DD-r2SCAN gives the point defect Ag_i in alpha-Al2O3 (space group R-3c) (overall spin moment 1 μB when the defect charge is 0, 0 μB when it is -1, metastable arrangement when it is 0) (remark: one charge is never the lowest (negative U); such values missed their lab check) a full width at half maximum of the emission band at 0 K for electron capture at charge 0 of 0.57 eV and an emission FWHM at 0 K for hole capture in charge state -1 of 0.65 eV. HISS gives V_Ga-W_In in InGaZnO4 (space group P2/m) (cations ordered, In site, first shell of 6 O with mean distance 2.19 Å, m_tot = 1 μB at q = +1 and 0 μB at q = 0, metastable (not lowest-energy) state at q = +1) (remark: the same atoms are lower as another defect; such values missed their lab check) a full width at half maximum of the emission band at 0 K for electron capture at charge +1 of 0.48 eV. r2SCAN meta-GGA gives the point defect Ni_Ga in cubic GaP (total magnetic moment 3 μB for q = 0 and 2 μB for q = -1) (remark: such values missed their lab check) a full width at half maximum of the emission band at 0 K for electron capture at charge 0 of 0.14 eV and an emission FWHM at 0 K for hole capture in charge state -1 of 0.13 eV. DD-r2SCAN predicts that V_C-Sc_Si in 4H-SiC (space group P63mc) (C_h–Si_k site pair, total magnetization 0 μ_B (q = +1) and 1 μ_B (q = 0)) (remark: such values missed their lab check) has a full width at half maximum of the emission band at 0 K for electron capture at charge +1 of 0.38 eV and an emission FWHM at 0 K for hole capture in charge state 0 of 0.40 eV. HISS gives V_N-Ti_Si in beta-Si3N4 (3-fold Si-coordinated N site, mean distance 1.74 Å, total magnetic moment 0 μB for q = -1 and 1 μB for q = -2, metastable configuration for q = -1) (remark: such values missed their lab check) a full width at half maximum of the emission band at 0 K for electron capture at charge -1 of 0.55 eV and an emission FWHM at 0 K for hole capture in charge state -2 of 0.55 eV. HSE06 hybrid DFT predicts that the point defect Co_La in hexagonal La2O3 (space group P-3m1) (total magnetic moment 2 μB for q = -2 and 1 μB for q = -3) (remark: it has rearranged away from the named sites; a lower electronic state was found; the host also self-traps holes; such values missed their lab check) has an emission FWHM at 0 K for hole capture in charge state -3 of 0.47 eV. DD-r2SCAN gives Ag on Zn's site in zinc-blende ZnSe (space group F-43m) (net spin 1 μB at charge 0 and 0 μB at charge -1) (remark: such values missed their lab check) a full width at half maximum of the emission band at 0 K for electron capture at charge 0 of 0.14 eV and an emission FWHM at 0 K for hole capture in charge state -1 of 0.13 eV. r2SCAN meta-GGA predicts that Pt_Si-In_Si in Si-I (total magnetic moment 0 μB for q = +1 and 1 μB for q = 0) (remark: such values missed their lab check) has a full width at half maximum of the emission band at 0 K for electron capture at charge +1 of 0.05 eV and an emission FWHM at 0 K for hole capture in charge state 0 of 0.08 eV. r2SCAN meta-GGA predicts that the point defect V_O in wurtzite BeO (space group P63mc) (total magnetic moment 1 μB for q = -1 and 0 μB for q = -2) (remark: one charge is never the lowest (negative U); such values missed their lab check) has an emission FWHM at 0 K for hole capture in charge state -2 of 0.72 eV. HISS predicts that V_C-B_C in cubic diamond (C) (total magnetic moment 2 μB for q = -1 and 1 μB for q = -2) (remark: the pair isn't bound at some charges; such values missed their lab check) has a full width at half maximum of the emission band at 0 K for electron capture at charge -1 of 0.25 eV and an emission FWHM at 0 K for hole capture in charge state -2 of 0.28 eV. HISS gives Au on Zr's site in monoclinic ZrO2 (space group P21/c) (net spin 1 μB at charge 0 and 0 μB at charge -1) (remark: one charge is never the lowest (negative U); such values missed their lab check) a full width at half maximum of the emission band at 0 K for electron capture at charge 0 of 0.62 eV. HSE06 hybrid DFT predicts that V_O-Ca_Ga in β-Ga2O3 (space group C2/m) (CN(O site) = 3 Ga at 1.91 Å on average, CN(Ga site) = 6 O at 2.00 Å on average, total moment 0 μ_B in the +1 charge state and 1 μ_B in the 0 charge state) (remark: one charge is never the lowest (negative U); one vibration describes it poorly; the host also self-traps holes; such values missed their lab check) has an emission FWHM at 0 K for hole capture in charge state 0 of 0.49 eV. HISS predicts that the point defect As_Al in wurtzite AlN (space group P63mc) (total magnetic moment 1 μB for q = -3 and 0 μB for q = -4) (remark: one charge is never the lowest (negative U); an unsure charge correction; such values missed their lab check) has an emission FWHM at 0 K for hole capture in charge state -4 of 0.53 eV. HISS predicts that H_i-Sn_Hf in monoclinic HfO2 (overall spin moment 0 μB when the defect charge is -1, 1 μB when it is -2, metastable arrangement when it is -1) (remark: one charge is never the lowest (negative U); the pair isn't bound at some charges; the host also self-traps holes; such values missed their lab check) has an emission FWHM at 0 K for hole capture in charge state -2 of 0.62 eV. HSE06 hybrid DFT predicts that the point defect N_i in ordered Hf0.5Zr0.5O2 (space group Pc) (overall spin moment 0 μB when the defect charge is +3, 1 μB when it is +2, metastable arrangement when it is +3) (remark: such values missed their lab check) has a full width at half maximum of the emission band at 0 K for electron capture at charge +3 of 0.51 eV. HSE06 hybrid DFT predicts that V_Ga-Cd_Ga in hexagonal GaN (overall spin moment 2 μB when the defect charge is 0, 3 μB when it is -1, metastable arrangement when it is 0) (remark: the same atoms are lower as another defect; may be a broken-symmetry spin state; the spin is unsure; such values missed their lab check) has an emission FWHM at 0 K for hole capture in charge state -1 of 0.38 eV. HISS predicts that the point defect Ge_Zn in ZnTe (space group F-43m) (total magnetic moment 0 μB for q = +2 and 1 μB for q = +1) (remark: such values missed their lab check) has a full width at half maximum of the emission band at 0 K for electron capture at charge +2 of 0.19 eV and an emission FWHM at 0 K for hole capture in charge state +1 of 0.17 eV. DD-r2SCAN gives the point defect Ti_Y in cubic Y2O3 (space group Ia-3) (6-fold O-coordinated Y site, mean distance 2.28 Å, total magnetic moment 0 μB for q = +1 and 1 μB for q = 0) (remark: the host also self-traps holes; such values missed their lab check) an emission FWHM at 0 K for hole capture in charge state 0 of 0.65 eV. r2SCAN meta-GGA gives the point defect Cu_Ge in rutile GeO2 (space group P42/mnm) (total magnetic moment 2 μB for q = -1 and 1 μB for q = -2) (remark: such values missed their lab check) an emission FWHM at 0 K for hole capture in charge state -2 of 0.55 eV. HISS gives the point defect Ge_Al in zinc-blende AlAs (total magnetic moment 0 μB for q = +1 and 1 μB for q = 0) (remark: such values missed their lab check) an emission FWHM at 0 K for hole capture in charge state 0 of 0.19 eV. HISS predicts that the point defect Pt_Ti in antiferrodistortive SrTiO3 (total magnetic moment 1 μB for q = +1 and 0 μB for q = 0) (remark: depends on the cell's size; may include a distortion of the host itself; such values missed their lab check) has a full width at half maximum of the emission band at 0 K for electron capture at charge +1 of 0.57 eV. HISS predicts that a vacancy of Zr in ZrSiO4 (space group I41/amd) (net spin 1 μB at charge +1 and 0 μB at charge 0) (remark: such values missed their lab check) has a full width at half maximum of the emission band at 0 K for electron capture at charge +1 of 0.70 eV. DD-r2SCAN gives V_Si-P_Si in zinc-blende Si0.5Ge0.5 (ordered-alloy cell, N↑ − N↓ equivalent to 1 μB with defect charge 0 and 2 μB with defect charge -1) (remark: the spin is unsure; the same atoms are lower as another defect; such values missed their lab check) a full width at half maximum of the emission band at 0 K for electron capture at charge 0 of 0.09 eV and an emission FWHM at 0 K for hole capture in charge state -1 of 0.07 eV. HISS predicts that the point defect N_O in anatase (TiO2) (overall spin moment 1 μB when the defect charge is +2, 0 μB when it is +1, metastable arrangement when it is +2) (remark: one charge is never the lowest (negative U); the host also self-traps holes; such values missed their lab check) has an emission FWHM at 0 K for hole capture in charge state +1 of 0.61 eV.